DFT results

Crystal	Space group	System	Theory	Remark	Result	measured
TiW₂Mn	P4/nmm	+1.2% isotropic strain within the (001) plane	LAK	-	reflectance at 589 nm 54.91 %; refractive index at 589 nm 4.125; extinction coefficient at 589 nm 3.214; refractive index at 193 nm 1.231; extinction coefficient at 193 nm 2.994	-
rock salt indium(II) telluride	-	-	rMGGAC	-	reflectance at 589 nm 25.58 %; refractive index at 589 nm 2.985; extinction coefficient at 589 nm 0.406; refractive index at 193 nm 1.544; extinction coefficient at 193 nm 1.481	-
NiGa₂P₃	Cm	-	r2SCAN meta-GGA	-	reflectance at 589 nm 49.41 %; refractive index at 589 nm 1.378; extinction coefficient at 589 nm 2.289; refractive index at 193 nm 1.686; extinction coefficient at 193 nm 2.406	-
HfAg	P4/nmm	+0.75% shear strain between [100] and [001]	r2SCAN meta-GGA	-	reflectance at 589 nm 55.15 %; refractive index at 589 nm 3.826; extinction coefficient at 589 nm 3.291; refractive index at 193 nm 1.776; extinction coefficient at 193 nm 1.788	-
Pd₃Au₃In₂	Pmmm	-	DFT-LDA	-	reflectance at 589 nm 58.97 %; refractive index at 589 nm 2.542; extinction coefficient at 589 nm 3.498; refractive index at 193 nm 1.485; extinction coefficient at 193 nm 1.794	-
BaRhRuSn₂	P4/nmm	-	MS-B86bl	-	reflectance at 589 nm 57.59 %; extinction coefficient at 589 nm 3.211; refractive index at 193 nm 1.845; extinction coefficient at 193 nm 1.641	-
HfTiP	P-62m	-	r2SCAN meta-GGA	-	reflectance at 589 nm 61.62 %; refractive index at 589 nm 3.067; refractive index at 193 nm 2.316; extinction coefficient at 193 nm 2.016	-
bismuth fluoride	Cmcm	-	HSEsol	doubtful: the result may owe much to the strain of another method's geometry	reflectance at 589 nm 8.597 %; refractive index at 589 nm 1.830; refractive index at 193 nm 2.511; extinction coefficient at 193 nm 0.035	BiF3 (phase not stated): refractive index 1.74 (at 589 nm)
Sc₅IrIn₄	P4/mmm	-	DFT (PBEsol)	-	reflectance at 589 nm 54.07 %; refractive index at 589 nm 3.158; extinction coefficient at 589 nm 3.196; refractive index at 193 nm 0.766; extinction coefficient at 193 nm 2.317	-
Pt₄NiCu₅	P4/mmm	-1% isotropic strain within the (001) plane	DFT (PBEsol)	-	reflectance at 589 nm 64.69 %; refractive index at 589 nm 2.181; extinction coefficient at 589 nm 3.819; refractive index at 193 nm 1.389; extinction coefficient at 193 nm 1.658	-
Y₂Pt₄ZnPb₃	P4̄m2	keeping the Y₂Pt₄ZnGa₃ lattice	r2SCAN meta-GGA	-	reflectance at 589 nm 49.22 %; refractive index at 589 nm 2.120; extinction coefficient at 589 nm 2.639; refractive index at 193 nm 1.693; extinction coefficient at 193 nm 1.755	-
plattnerite (lead(IV) oxide)	-	+1% isotropic strain within the (001) plane	DFT (PBEsol)	-	reflectance at 589 nm 21.41 %; refractive index at 589 nm 2.513; extinction coefficient at 589 nm 0.670; refractive index at 193 nm 2.080; extinction coefficient at 193 nm 0.806	unstrained PbO2 (plattnerite, P42/mnm): refractive index 2.3 (at 671 nm, nearly opaque, no birefringence seen)
Ti₄TaSi₅	P4/mmm	-	r2SCAN meta-GGA	-	reflectance at 589 nm 67.52 %; refractive index at 589 nm 2.311; extinction coefficient at 589 nm 4.183; refractive index at 193 nm 1.837; extinction coefficient at 193 nm 2.742	-
Zn₃Lu₄Ga	P4/mmm	-	r2SCAN meta-GGA	-	reflectance at 589 nm 57.06 %; refractive index at 589 nm 3.121; extinction coefficient at 589 nm 3.477; refractive index at 193 nm 1.313; extinction coefficient at 193 nm 1.468	-
NiAg	Pmma	-	r2SCAN meta-GGA	-	reflectance at 589 nm 57.82 %; refractive index at 589 nm 2.184; extinction coefficient at 589 nm 3.251; refractive index at 193 nm 1.037; extinction coefficient at 193 nm 1.344	-
ZrPd₅Ag₂	I4/mmm	-	MGGAC	-	reflectance at 589 nm 59.30 %; refractive index at 589 nm 4.009; extinction coefficient at 589 nm 3.782; refractive index at 193 nm 0.966; extinction coefficient at 193 nm 1.830	-
Pd₂AgCu₂In	P6̄m2	keeping the Ni₂AgCu₂In lattice	r2SCAN meta-GGA	-	reflectance at 589 nm 69.28 %; refractive index at 589 nm 1.617; extinction coefficient at 589 nm 3.769; refractive index at 193 nm 1.490; extinction coefficient at 193 nm 1.492	-
Mn2Au5	C2/m	spins ferromagnetic	DFT (PBEsol)	-	reflectance at 589 nm 50.95 %; extinction coefficient at 589 nm 2.822; extinction coefficient at 193 nm 1.679	-
chromium monoarsenide	I4₁md	-	DFT (PBEsol)	-	reflectance at 589 nm 45.15 %; refractive index at 589 nm 3.217; refractive index at 193 nm 1.662; extinction coefficient at 193 nm 2.799	-
Ca₂CoO₃	C2/m	-	DFT (PBEsol)	not the ground state	reflectance at 589 nm 21.77 %; refractive index at 589 nm 2.745; extinction coefficient at 589 nm 0.104; refractive index at 193 nm 1.914; extinction coefficient at 193 nm 0.921	-
AgAl	P6/mmm	keeping the AgIn lattice	DFT (PBEsol)	-	reflectance at 589 nm 82.04 %; refractive index at 589 nm 1.319; extinction coefficient at 589 nm 4.898; refractive index at 193 nm 0.711; extinction coefficient at 193 nm 1.380	-
rhombohedral graphite (carbon)	-	-	r2SCAN meta-GGA	-	reflectance at 589 nm 27.26 %; refractive index at 589 nm 2.519; extinction coefficient at 589 nm 1.212; refractive index at 193 nm 0.833; extinction coefficient at 193 nm 0.636	C (diamond, Fd-3m): refractive index 2.42 (at 514.5 nm)
La5As4Bi	I4/mmm	-3% uniaxial strain along [110], other dimensions held	DFT (PBEsol)	-	reflectance at 589 nm 35.33 %; refractive index at 589 nm 3.121; extinction coefficient at 589 nm 1.524; refractive index at 193 nm 1.305; extinction coefficient at 193 nm 2.464	-
TaZrAl₄	F4̄3m	keeping the HfZrAl₄ lattice	MGGAC	-	reflectance at 589 nm 52.99 %; refractive index at 589 nm 3.780; extinction coefficient at 589 nm 3.052; refractive index at 193 nm 1.390; extinction coefficient at 193 nm 2.615	-